DFT results

Formula & System & Theory & Remark & Energy change from the isolated neutral dangling bond and gaseous H2 to the initial state [eV] & Transition-state energy relative to the isolated neutral dangling bond and gas-phase H2 [eV] & E_FS − E(DB⁰) − E(H2, gas) [eV] & ΔE of reaction, isolated reactants to isolated products [eV] \\
\hline
C dangling bond (backed by three Si, a C adatom over a second-layer C) near the interface of nitrided SiO2 on the polar faces of 4H-SiC & 0.5 Å into the amorphous SiO2 from interface 1, the Si face, (0001), of 4H-SiC against nitrided SiO2, total charge 0, reaction: C• + H2 → C-H + H & r²SCAN & one path at one site in one model; the same calculation in HSE06 missed its lab check & 0.00 & 0.34 & 0.04 & 0.11 \\